DFT results

Ca2RuNbO6 (space group C2/m, monoclinic); r2SCAN; mean distance between the niobium site and the 6 closest atoms: 1.981 angstrom
NbSnS3Se (space group Pm, monoclinic); r2SCAN+rVV10; mean distance between the niobium site and the 6 closest atoms: 2.531 angstrom